| Compound | Space group | Case | Theory | Result |
|---|---|---|---|---|
| La₂RuSbO₆ | #225 | using the La₂RuMnO₆ cell parameters | DFT (LDA) | average nearest-neighbour interatomic distance 2.065 Å; mean distance d_avg of the 6 nearest atoms from the Sb site 1.899 Å |
| ordered Al₀.₂₅Ga₀.₇₅N | #8 | +4.5% [001]/[010] shear strain | DFT (LDA) | average nearest-neighbour interatomic distance 1.903 Å; shortest Ga–neighbor distance in the first coordination shell 1.916 Å; longest Ga–X distance (X = first-shell neighbor) 1.943 Å |
| Cu2O | Pn-3m | +2.4% biaxial strain in the (110) plane, other dimensions held | DFT-PBE | average nearest-neighbour interatomic distance 1.895 Å; shortest Cu–neighbor distance in the first coordination shell 1.893 Å; longest Cu–X distance (X = first-shell neighbor) 1.898 Å |
| CuSbS₂ | #160 | using the CuSbSe₂ cell parameters | DFT-PBE | average nearest-neighbour interatomic distance 2.519 Å; mean first-shell distance at the S site 2.459 Å |
| CeAgCuGe₂ | #119 | biaxially strained by +1% in the (001) plane, cell otherwise fixed | DFT-PBE | average nearest-neighbour interatomic distance 2.681 Å; shortest Ge–neighbor distance in the first coordination shell 2.485 Å; longest Ge–X distance (X = first-shell neighbor) 2.578 Å |
| Cu2OSe | P-4m2 | +1.6% biaxial strain in the (001) plane, other dimensions held | DFT-PBE | average nearest-neighbour interatomic distance 2.124 Å; shortest Cu–neighbor distance in the first coordination shell 2.023 Å; longest Cu–X distance (X = first-shell neighbor) 2.023 Å |
| RbTi₂PCl₆ | #123 | using the RbZr₂PCl₆ cell parameters | DFT-PBEsol | average nearest-neighbour interatomic distance 2.671 Å; mean distance d_avg of the 6 nearest atoms from the Ti site 2.500 Å |
| In₂GaScN₄ | #6 | using the In₂GaAlN₄ cell parameters | DFT-r2SCAN | average nearest-neighbour interatomic distance 1.994 Å; mean distance d_avg of the 4 nearest atoms from the Sc site 2.063 Å |
| Nb₅MoN₆ | #38 | +2% strain along the [010] axis, no transverse cell relaxation | DFT-PBE | average nearest-neighbour interatomic distance 2.200 Å; shortest Nb–neighbor distance in the first coordination shell 2.192 Å; longest Nb–X distance (X = first-shell neighbor) 2.249 Å |
| BaCaHf2O6 | I-42m | on the lattice of SrCaHf2O6 | DFT-r2SCAN | average nearest-neighbour interatomic distance 2.163 Å; mean distance d_avg of the 8 nearest atoms from the Ba site 2.775 Å |
| Na2AlInSi4O12 | C2 | +2.4% biaxial strain in the (001) plane, other dimensions held | DFT-PBE | average nearest-neighbour interatomic distance 1.756 Å; shortest Si–neighbor distance in the first coordination shell 1.607 Å; longest Si–X distance (X = first-shell neighbor) 1.675 Å |
| Ti₃In | #194 | using the Ti₃Al cell parameters | DFT-PBEsol | average nearest-neighbour interatomic distance 2.821 Å; mean distance d_avg of the 12 nearest atoms from the In site 2.841 Å |